Relaxed structures from a DFT study of these cases:
- an O vacancy with added 2 H near the interface of SiO2 on the polar faces of GaN
- an O vacancy near the interface of SiO2 on the polar faces of GaN

They can include metastable forms and reference structures, such as a clean host or a free molecule. Learned potentials proposed many of the starting structures, and made any amorphous part.

A periodic cell (Ga79H8N75O72Si33), relaxed in r2SCAN:
267
Lattice="11.4786 0 0 -0.4415 11.4701 0 0.483 -0.349 25.1699" pbc="T T T"
N 2.298 8.875 0.39
N 8.497 7.281 0.529
N 4.597 11.121 0.607
N 9.387 4.242 0.708
N 3.249 5.78 0.726
N 0.145 6.511 0.715
N 5.439 8.07 0.699
N 6.279 4.99 0.758
N 10.715 9.615 0.832
N 7.717 10.421 0.827
N 1.898 0.49 0.862
N 10.319 1.22 0.913
N 7.226 1.974 0.897
N 0.967 3.471 0.91
N 4.172 2.699 0.982
Ga 1.929 7.061 1.233
Ga 4.064 9.36 1.228
Ga 2.779 4.007 1.34
Ga 8.051 5.505 1.309
Ga 10.303 7.778 1.268
Ga 7.21 8.612 1.345
Ga 1.04 10.111 1.33
Ga 6.754 0.166 1.396
Ga 3.734 0.892 1.386
Ga 11.138 4.784 1.384
Ga 4.958 6.264 1.389
Ga 0.562 1.718 1.545
Ga 9.003 2.484 1.455
Ga 5.91 3.256 1.484
Ga 9.452 10.928 1.501
N 4.095 9.344 3.223
N 6.756 0.157 3.348
N 2.777 3.99 3.338
N 11.155 4.757 3.34
N 8.078 5.535 3.276
N 5.002 6.292 3.333
N 1.903 7.075 3.251
N 10.265 7.809 3.253
N 7.201 8.577 3.288
N 1.033 10.094 3.285
N 3.687 0.908 3.35
N 8.965 2.472 3.4
N 5.887 3.235 3.41
N 9.421 10.876 3.422
N 0.588 1.692 3.453
Ga 3.217 5.782 3.922
Ga 0.137 6.554 3.914
Ga 8.521 7.302 3.949
Ga 5.421 8.078 3.932
Ga 2.354 8.828 3.937
Ga 1.922 0.396 3.985
Ga 10.292 1.197 4.045
Ga 7.194 1.942 4.007
Ga 4.094 2.718 3.981
Ga 1.023 3.503 3.99
Ga 9.392 4.274 3.983
Ga 6.325 5.032 3.986
Ga 10.751 9.57 3.955
Ga 7.641 10.352 3.984
Ga 4.551 11.101 3.972
N 1.904 0.396 5.934
N 7.181 1.937 5.945
N 4.091 2.712 5.942
N 1.007 3.481 5.93
N 9.379 4.265 5.929
N 6.316 5.021 5.934
N 3.236 5.778 5.886
N 0.133 6.543 5.889
N 8.514 7.3 5.91
N 5.435 8.073 5.904
N 2.359 8.846 5.901
N 10.755 9.579 5.908
N 7.643 10.345 5.936
N 4.556 11.106 5.933
N 10.291 1.182 5.986
Ga 8.944 2.472 6.548
Ga 2.763 4.012 6.549
Ga 11.16 4.749 6.536
Ga 1.918 7.051 6.504
Ga 10.281 7.809 6.545
Ga 6.764 0.15 6.575
Ga 3.663 0.915 6.556
Ga 0.604 1.693 6.571
Ga 5.865 3.236 6.557
Ga 8.062 5.53 6.6
Ga 4.988 6.288 6.566
Ga 7.195 8.567 6.579
Ga 4.119 9.328 6.58
Ga 1.025 10.095 6.584
Ga 9.423 10.837 6.558
N 1.937 7.053 8.436
N 6.772 0.148 8.532
N 3.652 0.912 8.51
N 0.614 1.678 8.531
N 8.927 2.462 8.476
N 5.852 3.237 8.507
N 2.729 4.019 8.496
N 11.149 4.724 8.483
N 4.996 6.282 8.535
N 10.27 7.807 8.499
N 7.205 8.567 8.544
N 9.441 10.82 8.506
N 8.041 5.518 8.565
N 4.135 9.324 8.554
N 1.024 10.099 8.562
Ga 10.276 1.183 9.025
Ga 0.168 6.529 9.007
Ga 7.17 1.957 9.139
Ga 4.058 2.738 9.066
Ga 9.381 4.228 9.137
Ga 2.343 8.8 9.146
Ga 4.552 11.14 9.129
Ga 1.917 0.405 9.229
Ga 0.987 3.471 9.186
Ga 6.27 4.993 9.239
Ga 3.223 5.78 9.177
Ga 8.52 7.293 9.204
Ga 5.467 8.033 9.209
Ga 10.754 9.551 9.213
Ga 7.68 10.35 9.176
N 10.24 1.189 10.905
N 0.229 6.526 10.875
N 3.993 2.763 10.951
N 7.13 1.958 11.09
N 9.363 4.207 11.078
N 3.234 5.77 11.102
N 2.38 8.8 11.096
N 7.745 10.371 11.125
N 4.54 11.155 11.11
N 0.91 3.438 11.213
N 8.516 7.271 11.183
N 5.49 8.052 11.233
N 10.794 9.489 11.249
N 1.935 0.409 11.294
N 6.221 4.958 11.254
Ga 4.135 9.345 11.483
Ga 11.112 4.846 11.612
Ga 6.802 0.161 11.708
Ga 3.754 1.05 11.746
Ga 0.445 1.582 11.697
Ga 8.926 2.417 11.678
Ga 5.724 3.122 11.725
Ga 10.355 7.6 11.674
Ga 9.542 10.909 11.688
Ga 2.727 4.005 11.794
Ga 8.021 5.451 11.77
Ga 1.901 7.001 11.79
Ga 7.276 8.618 11.888
Ga 1.097 10.033 11.915
Ga 4.92 6.268 11.96
O 10.635 6.032 13.071
O 10.943 0.299 13.201
O 4.876 2.017 13.206
H 2.746 3.944 13.319
H 1.69 6.917 13.298
O 6.633 -0.18 13.446
O 8.924 1.971 13.439
O 8.175 5.302 13.562
O 7.409 8.925 13.684
O 1.448 9.732 13.659
O 4.809 6.35 13.79
Si 9.598 5.564 14.247
Si 9.809 0.906 14.262
Si 7.062 10.339 14.404
Si 4.943 2.389 14.81
O 8.477 11.109 14.772
O 6.043 3.602 14.877
O 3.173 8.056 14.908
Si 2.37 9.459 14.935
O 10.114 4.226 14.969
O 3.517 10.622 14.957
Si 3.935 6.645 15.117
O 3.489 2.878 15.321
O 2.814 5.462 15.312
O 9.616 6.802 15.293
O 10.57 1.657 15.476
O 0.962 3.489 15.671
O 6.081 10.204 15.703
O 5.407 1.165 15.752
Si 10.876 3.184 15.935
Si 2.479 3.998 15.911
O 7.359 5.798 16.04
Si 4.717 11.041 15.97
Si 6.763 4.274 16.168
O 1.502 9.506 16.286
Si 8.5 6.907 16.445
O 4.781 6.748 16.54
O 7.888 3.25 16.704
O 8.142 8.481 16.652
O 10.458 9.826 16.84
O 5.611 4.402 17.309
O 10.336 3.324 17.477
O 2.616 4.078 17.497
Si 0.452 9.521 17.481
Si 8.977 9.613 17.473
O 4.22 10.732 17.48
O 8.066 10.939 17.671
Si 5.256 5.896 17.859
O 9.095 6.445 17.88
Si 8.804 3.167 18.047
O 0.468 8.091 18.264
O 0.882 10.704 18.518
O 6.583 6.391 18.7
O 8.547 1.783 18.826
Si 2.725 4.831 18.901
O 4.041 5.781 18.915
Si 4.843 -0.24 19.006
Si 7.971 0.283 18.98
O 9.324 9.155 18.996
O 6.378 0.248 19.148
O 8.338 4.325 19.093
Si 8.118 5.935 19.073
O 3.934 1.093 19.229
O 1.429 5.754 19.186
Si 0.956 7.252 19.566
O 2.866 3.605 19.929
Si 1.153 -0.208 20.032
O 4.001 9.998 20.013
O 1.559 1.351 20.189
Si 3.036 2.034 20.201
O 2.229 8.02 20.197
Si 9.386 10.063 20.343
O 8.107 11.047 20.331
O 8.586 6.568 20.479
O 10.658 11.045 20.463
O 11.211 7.104 20.637
Si 2.835 9.32 20.938
O 1.667 10.441 21.046
Si 9.758 7.338 21.295
O 9.44 8.918 21.462
O 3.809 2.069 21.619
O 5.325 -0.061 22.303
O 3.174 8.823 22.471
Si 4.716 1.353 22.698
O 9.687 6.779 22.84
H 6.841 1.755 23.011
O 6.035 2.242 23.254
O 5.042 4.752 23.325
O 2.504 5.579 23.371
O 5.733 8.93 23.351
O 9.795 2.272 23.63
O 8.444 4.454 23.577
O 11.159 4.599 23.567
O 0.908 7.795 23.575
O 1.148 1.248 23.742
O 7.045 6.586 23.704
O 7.72 -0.203 23.78
Si 2.184 8.734 23.779
O 8.313 8.704 23.813
O 1.634 10.264 23.835
Ga 5.545 10.64 23.811
O 9.873 10.736 23.779
Ga 0.818 5.977 23.909
H 4.483 6.89 23.864
O 3.744 0.988 23.959
Ga 6.686 4.573 23.975
Si 8.604 7.144 23.976
Ga 10.885 0.943 24.121
Si 9.851 3.817 24.058
Si 3.571 4.561 24.06
Si 5.732 7.564 24.115
Si 8.424 10.245 24.23
Si 2.311 0.314 24.286
H 7.739 1.595 25.046
H 11.153 9.354 24.982
H 4.609 2.402 25.137
H 1.49 3.053 25.057

A periodic cell (Ga79H8N75O72Si33, charge +1, net moment 1 μB), relaxed in r2SCAN:
267
Lattice="11.4786 0 0 -0.4415 11.4701 0 0.483 -0.349 25.1699" pbc="T T T"
N 2.289 8.855 0.379
N 8.479 7.253 0.515
N 4.595 11.137 0.596
N 9.382 4.223 0.695
N 6.251 4.929 0.713
N 3.202 5.713 0.662
N 0.108 6.515 0.702
N 5.412 8.038 0.666
N 10.71 9.607 0.834
N 7.724 10.39 0.838
N 1.895 0.492 0.859
N 10.313 1.22 0.908
N 7.202 1.96 0.883
N 0.993 3.486 0.895
N 4.12 2.735 0.995
Ga 1.88 7.067 1.216
Ga 4.062 9.369 1.193
Ga 8.021 5.476 1.265
Ga 4.97 6.223 1.33
Ga 10.267 7.779 1.275
Ga 7.206 8.584 1.329
Ga 1.031 10.114 1.322
Ga 6.762 0.147 1.386
Ga 3.725 0.899 1.378
Ga 8.981 2.469 1.438
Ga 11.118 4.778 1.366
Ga 0.555 1.718 1.532
Ga 5.891 3.226 1.504
Ga 2.755 3.988 1.478
Ga 9.454 10.924 1.502
N 8.055 5.522 3.249
N 1.901 7.061 3.217
N 4.087 9.336 3.195
N 6.75 0.146 3.34
N 3.68 0.907 3.344
N 11.144 4.749 3.324
N 4.975 6.274 3.278
N 10.252 7.801 3.253
N 7.187 8.56 3.274
N 1.024 10.089 3.277
N 0.58 1.692 3.443
N 8.952 2.463 3.387
N 5.872 3.219 3.422
N 2.764 3.992 3.394
N 9.415 10.869 3.421
Ga 3.213 5.793 3.944
Ga 0.125 6.546 3.902
Ga 8.505 7.284 3.938
Ga 5.407 8.065 3.906
Ga 2.348 8.827 3.918
Ga 1.913 0.392 3.979
Ga 10.281 1.191 4.038
Ga 7.189 1.927 4.008
Ga 4.093 2.697 4.008
Ga 0.99 3.495 4.01
Ga 9.372 4.266 3.966
Ga 6.309 5.024 3.971
Ga 10.742 9.565 3.953
Ga 7.633 10.339 3.974
Ga 4.546 11.092 3.96
N 1.896 0.393 5.927
N 7.173 1.93 5.943
N 0.995 3.476 5.94
N 9.369 4.26 5.916
N 6.302 5.019 5.92
N 3.229 5.778 5.893
N 0.129 6.537 5.877
N 8.504 7.291 5.899
N 5.424 8.061 5.882
N 2.35 8.838 5.884
N 10.748 9.572 5.903
N 7.634 10.336 5.926
N 4.547 11.099 5.921
N 10.283 1.177 5.979
N 4.081 2.705 5.956
Ga 8.937 2.466 6.544
Ga 11.146 4.747 6.535
Ga 1.907 7.051 6.504
Ga 10.27 7.805 6.536
Ga 6.756 0.142 6.571
Ga 3.655 0.903 6.559
Ga 0.594 1.683 6.574
Ga 5.861 3.231 6.558
Ga 2.753 4.006 6.555
Ga 8.051 5.524 6.593
Ga 4.984 6.286 6.57
Ga 7.185 8.56 6.568
Ga 4.113 9.32 6.568
Ga 1.017 10.091 6.577
Ga 9.413 10.831 6.552
N 1.929 7.051 8.438
N 6.766 0.143 8.526
N 3.646 0.906 8.511
N 0.608 1.673 8.53
N 8.922 2.46 8.47
N 5.847 3.234 8.505
N 2.72 4.015 8.502
N 11.141 4.722 8.482
N 4.989 6.278 8.538
N 10.263 7.803 8.492
N 7.197 8.562 8.535
N 4.13 9.319 8.543
N 9.435 10.816 8.5
N 8.033 5.514 8.557
N 1.018 10.097 8.555
Ga 10.268 1.178 9.023
Ga 0.157 6.528 8.999
Ga 7.166 1.951 9.137
Ga 4.055 2.731 9.065
Ga 9.371 4.224 9.136
Ga 2.34 8.805 9.139
Ga 4.549 11.135 9.129
Ga 1.91 0.402 9.234
Ga 0.976 3.463 9.189
Ga 6.267 4.987 9.243
Ga 3.216 5.777 9.171
Ga 8.511 7.289 9.201
Ga 5.462 8.033 9.211
Ga 10.747 9.549 9.21
Ga 7.674 10.345 9.174
N 10.235 1.187 10.9
N 0.227 6.526 10.871
N 3.991 2.76 10.951
N 7.128 1.955 11.086
N 9.36 4.207 11.075
N 3.231 5.767 11.11
N 2.378 8.805 11.092
N 7.741 10.367 11.122
N 4.538 11.152 11.11
N 0.903 3.433 11.219
N 8.512 7.271 11.178
N 5.486 8.051 11.232
N 10.793 9.489 11.249
N 1.932 0.41 11.293
N 6.219 4.955 11.254
Ga 4.136 9.346 11.493
Ga 11.106 4.843 11.615
Ga 6.802 0.16 11.714
Ga 3.754 1.047 11.75
Ga 0.433 1.571 11.715
Ga 8.923 2.416 11.676
Ga 5.726 3.118 11.732
Ga 10.347 7.603 11.677
Ga 9.536 10.909 11.686
Ga 2.724 3.994 11.782
Ga 8.02 5.451 11.772
Ga 1.899 7.012 11.754
Ga 7.273 8.618 11.895
Ga 1.093 10.04 11.92
Ga 4.929 6.268 11.966
O 10.646 6.044 13.067
O 10.956 0.318 13.192
O 4.891 2.02 13.201
H 2.746 3.941 13.312
H 1.693 6.931 13.28
O 8.925 1.973 13.434
O 6.188 11.281 13.448
O 8.189 5.307 13.559
O 7.403 8.921 13.69
O 1.472 9.747 13.658
O 4.821 6.354 13.79
Si 9.61 5.572 14.25
Si 9.814 0.914 14.261
Si 7.065 10.339 14.413
Si 4.962 2.396 14.809
O 8.489 11.106 14.752
O 6.061 3.609 14.873
O 3.161 8.048 14.885
Si 2.383 9.468 14.944
O 10.138 4.231 14.955
O 3.541 10.616 14.981
Si 3.937 6.645 15.113
O 3.5 2.886 15.296
O 2.81 5.46 15.277
O 9.63 6.812 15.289
O 10.572 1.664 15.474
O 0.976 3.482 15.671
O 6.096 10.219 15.722
O 5.418 1.175 15.756
Si 10.887 3.19 15.935
Si 2.49 3.998 15.9
O 7.372 5.815 16.034
Si 4.731 11.053 15.999
Si 6.781 4.286 16.165
O 1.519 9.52 16.294
Si 8.516 6.924 16.444
O 4.77 6.747 16.54
O 8.171 8.5 16.65
O 7.909 3.266 16.701
O 10.482 9.858 16.852
O 5.628 4.412 17.304
O 10.352 3.339 17.474
O 2.656 4.093 17.48
Si 0.475 9.56 17.496
Si 9.001 9.63 17.482
O 4.23 10.766 17.514
O 8.089 10.953 17.681
Si 5.269 5.9 17.861
O 9.111 6.458 17.876
Si 8.821 3.18 18.049
O 0.49 8.133 18.286
O 0.914 10.751 18.524
O 6.598 6.403 18.697
O 8.573 1.797 18.83
Si 2.736 4.837 18.891
O 4.06 5.779 18.925
Si 4.873 -0.215 19.046
Si 8 0.298 18.995
O 9.35 9.163 19.003
O 8.354 4.339 19.092
Si 8.135 5.948 19.07
O 6.409 0.258 19.163
O 1.439 5.766 19.151
O 3.977 1.117 19.302
Si 0.985 7.261 19.559
O 2.846 3.618 19.926
Si 1.183 -0.196 20.054
O 4.035 10.02 20.059
O 2.283 7.995 20.186
O 1.619 1.346 20.287
Si 3.081 2.067 20.268
Si 9.414 10.075 20.349
O 8.135 11.054 20.341
O 8.614 6.584 20.474
O 10.682 11.064 20.469
O 11.251 7.108 20.647
Si 2.854 9.306 20.933
O 1.661 10.392 21.049
Si 9.789 7.348 21.288
O 9.477 8.926 21.469
O 3.879 2.209 21.67
O 5.435 0.159 22.351
O 3.178 8.804 22.475
Si 4.806 1.56 22.794
O 9.724 6.772 22.838
O 5.034 4.95 23.377
O 2.421 5.725 23.395
O 5.707 8.984 23.368
O 5.909 2.508 23.522
O 9.805 2.267 23.61
O 8.428 4.473 23.604
O 11.16 4.589 23.565
O 7.049 6.6 23.642
O 0.851 7.868 23.574
O 7.784 -0.219 23.803
O 1.148 1.276 23.764
H 4.492 6.968 23.76
O 8.329 8.679 23.816
Si 2.17 8.753 23.766
O 1.672 10.293 23.828
Ga 5.595 10.731 23.789
O 9.922 10.699 23.81
Ga 6.643 4.207 23.925
Ga 0.681 6.063 23.89
Si 8.593 7.103 23.946
O 3.737 1.053 23.964
Si 9.839 3.805 24.04
Ga 10.879 0.932 24.105
H 3.204 3.473 24.102
Si 3.585 4.903 24.088
Si 5.794 7.58 24.068
Si 8.462 10.213 24.239
Si 2.329 0.344 24.277
H 7.683 1.584 25.027
H 1.477 3.041 25.046
H 11.14 9.347 24.984
H 4.653 2.407 25.149

A periodic cell (Ga79H8N75O72Si33, charge +1, net moment 1 μB), relaxed in r2SCAN:
267
Lattice="11.4786 0 0 -0.4415 11.4701 0 0.483 -0.349 25.1699" pbc="T T T"
N 2.288 8.853 0.382
N 8.478 7.251 0.518
N 4.595 11.136 0.599
N 9.382 4.221 0.697
N 6.25 4.927 0.715
N 3.201 5.712 0.665
N 0.108 6.513 0.704
N 5.412 8.036 0.669
N 10.71 9.604 0.838
N 7.724 10.389 0.841
N 1.894 0.489 0.862
N 10.313 1.218 0.911
N 7.202 1.958 0.886
N 0.992 3.484 0.897
N 4.12 2.734 0.997
Ga 1.88 7.065 1.218
Ga 4.062 9.367 1.195
Ga 8.02 5.474 1.268
Ga 4.97 6.221 1.333
Ga 10.267 7.776 1.278
Ga 7.205 8.583 1.332
Ga 1.031 10.111 1.325
Ga 6.762 0.145 1.389
Ga 3.725 0.897 1.379
Ga 8.981 2.467 1.441
Ga 11.118 4.776 1.368
Ga 0.554 1.716 1.535
Ga 5.891 3.225 1.507
Ga 2.755 3.987 1.481
Ga 9.454 10.922 1.504
N 1.901 7.059 3.22
N 4.086 9.335 3.199
N 6.75 0.144 3.343
N 3.679 0.905 3.347
N 11.143 4.747 3.326
N 8.055 5.52 3.252
N 4.975 6.272 3.281
N 10.252 7.799 3.256
N 7.186 8.558 3.277
N 1.024 10.087 3.281
N 0.58 1.69 3.446
N 8.951 2.461 3.39
N 5.871 3.217 3.425
N 2.763 3.99 3.397
N 9.415 10.867 3.424
Ga 3.212 5.792 3.947
Ga 0.125 6.544 3.905
Ga 8.505 7.282 3.941
Ga 5.406 8.063 3.909
Ga 2.348 8.824 3.921
Ga 1.913 0.39 3.982
Ga 10.281 1.189 4.041
Ga 7.189 1.925 4.011
Ga 4.093 2.696 4.011
Ga 0.99 3.493 4.013
Ga 9.371 4.264 3.969
Ga 6.309 5.022 3.974
Ga 10.742 9.563 3.955
Ga 7.632 10.337 3.977
Ga 4.545 11.09 3.963
N 1.896 0.391 5.93
N 7.173 1.928 5.946
N 0.995 3.474 5.943
N 9.369 4.258 5.919
N 6.302 5.017 5.923
N 3.228 5.776 5.896
N 0.129 6.535 5.88
N 8.504 7.289 5.902
N 5.424 8.059 5.885
N 2.35 8.836 5.888
N 10.748 9.57 5.906
N 7.634 10.334 5.929
N 4.547 11.097 5.924
N 10.283 1.175 5.982
N 4.08 2.703 5.959
Ga 8.937 2.464 6.547
Ga 11.146 4.745 6.538
Ga 1.906 7.049 6.507
Ga 10.27 7.803 6.539
Ga 6.755 0.14 6.574
Ga 3.654 0.901 6.562
Ga 0.593 1.681 6.577
Ga 5.861 3.229 6.561
Ga 2.752 4.004 6.558
Ga 8.051 5.522 6.596
Ga 4.983 6.284 6.573
Ga 7.184 8.558 6.571
Ga 4.113 9.318 6.571
Ga 1.017 10.089 6.58
Ga 9.412 10.829 6.555
N 1.929 7.049 8.441
N 6.766 0.141 8.529
N 3.645 0.904 8.514
N 0.607 1.671 8.533
N 8.921 2.458 8.473
N 5.847 3.232 8.507
N 2.72 4.013 8.505
N 11.141 4.72 8.485
N 4.989 6.276 8.541
N 10.263 7.801 8.495
N 7.196 8.56 8.538
N 4.129 9.317 8.546
N 9.434 10.814 8.504
N 8.032 5.512 8.56
N 1.018 10.095 8.558
Ga 10.268 1.176 9.026
Ga 0.156 6.526 9.003
Ga 7.165 1.949 9.141
Ga 4.055 2.728 9.068
Ga 9.371 4.223 9.139
Ga 2.339 8.803 9.143
Ga 4.548 11.133 9.133
Ga 1.91 0.4 9.238
Ga 0.976 3.461 9.192
Ga 6.266 4.986 9.245
Ga 3.215 5.775 9.174
Ga 8.51 7.287 9.204
Ga 5.461 8.031 9.213
Ga 10.747 9.547 9.214
Ga 7.673 10.343 9.177
N 10.234 1.185 10.903
N 0.226 6.524 10.875
N 3.99 2.758 10.953
N 7.127 1.953 11.089
N 9.359 4.205 11.078
N 3.23 5.765 11.113
N 2.378 8.803 11.095
N 7.74 10.365 11.125
N 4.537 11.15 11.113
N 0.903 3.431 11.223
N 8.511 7.269 11.181
N 5.486 8.049 11.234
N 1.931 0.408 11.296
N 6.218 4.953 11.256
N 10.792 9.487 11.253
Ga 4.135 9.344 11.496
Ga 11.105 4.842 11.618
Ga 6.801 0.158 11.717
Ga 0.432 1.569 11.719
Ga 8.922 2.414 11.679
Ga 5.725 3.116 11.735
Ga 10.345 7.601 11.68
Ga 9.536 10.907 11.69
Ga 3.753 1.045 11.754
Ga 2.723 3.993 11.786
Ga 8.019 5.449 11.775
Ga 1.898 7.01 11.757
Ga 7.272 8.617 11.898
Ga 1.092 10.039 11.924
Ga 4.928 6.266 11.969
O 10.644 6.043 13.07
O 10.956 0.317 13.195
O 4.889 2.019 13.206
H 2.75 3.941 13.315
H 1.691 6.931 13.283
O 8.925 1.972 13.438
O 6.189 11.282 13.452
O 8.187 5.307 13.562
O 7.4 8.92 13.693
O 1.471 9.745 13.662
O 4.821 6.351 13.792
Si 9.814 0.913 14.264
Si 9.607 5.571 14.252
Si 7.065 10.338 14.416
Si 4.96 2.395 14.813
O 8.49 11.104 14.755
O 6.059 3.608 14.877
O 3.163 8.048 14.884
Si 2.383 9.467 14.946
O 10.134 4.23 14.958
O 3.54 10.616 14.984
Si 3.938 6.644 15.115
O 3.5 2.886 15.303
O 2.811 5.461 15.282
O 9.629 6.811 15.292
O 10.572 1.663 15.477
O 0.974 3.484 15.669
O 6.096 10.219 15.725
O 5.416 1.174 15.76
Si 10.886 3.189 15.937
Si 2.488 3.998 15.904
O 7.372 5.814 16.038
Si 4.731 11.053 16.003
Si 6.78 4.285 16.168
O 1.521 9.514 16.298
Si 8.515 6.923 16.447
O 4.773 6.748 16.541
O 7.907 3.264 16.705
O 8.17 8.499 16.654
O 10.483 9.855 16.853
O 5.626 4.412 17.306
O 10.351 3.339 17.476
O 2.645 4.094 17.484
Si 0.474 9.555 17.499
Si 9.002 9.629 17.485
O 4.229 10.765 17.517
O 8.092 10.953 17.683
Si 5.268 5.902 17.862
O 9.111 6.457 17.88
Si 8.821 3.18 18.052
O 0.488 8.127 18.287
O 0.913 10.746 18.527
O 6.597 6.403 18.699
O 8.573 1.796 18.833
Si 2.736 4.838 18.895
O 4.058 5.783 18.923
Si 4.875 -0.218 19.049
Si 8.002 0.297 18.997
O 9.352 9.164 19.006
O 8.353 4.339 19.095
Si 8.134 5.947 19.072
O 6.411 0.255 19.164
O 1.438 5.764 19.163
O 3.979 1.114 19.308
Si 0.982 7.261 19.563
O 2.857 3.618 19.928
Si 1.184 -0.195 20.055
O 4.038 10.016 20.061
O 2.276 8 20.19
O 1.616 1.35 20.279
Si 3.081 2.066 20.269
O 8.138 11.055 20.343
Si 9.416 10.074 20.352
O 8.611 6.583 20.477
O 10.685 11.061 20.475
O 11.248 7.107 20.651
Si 2.854 9.309 20.937
O 1.669 10.403 21.053
Si 9.786 7.347 21.291
O 9.474 8.925 21.472
O 3.87 2.202 21.676
O 5.436 0.158 22.352
O 3.176 8.804 22.478
Si 4.804 1.556 22.797
O 9.722 6.771 22.841
O 5.034 4.949 23.379
O 2.42 5.721 23.396
O 5.706 8.982 23.371
O 5.905 2.507 23.524
O 9.805 2.264 23.612
O 8.426 4.469 23.607
O 11.159 4.588 23.568
O 7.047 6.598 23.646
O 0.85 7.865 23.576
O 7.784 -0.221 23.807
O 1.148 1.274 23.767
H 4.489 6.967 23.767
O 8.329 8.678 23.82
Si 2.169 8.751 23.769
O 1.669 10.29 23.832
Ga 5.595 10.729 23.791
O 9.922 10.697 23.814
Ga 6.641 4.205 23.927
Ga 0.681 6.061 23.892
Si 8.592 7.101 23.95
O 3.738 1.047 23.969
Si 9.838 3.803 24.042
Ga 10.88 0.93 24.108
H 3.205 3.471 24.106
Si 3.585 4.901 24.09
Si 5.792 7.578 24.071
Si 8.461 10.211 24.243
Si 2.328 0.34 24.28
H 7.683 1.582 25.031
H 1.476 3.038 25.048
H 11.141 9.345 24.987
H 4.655 2.406 25.151
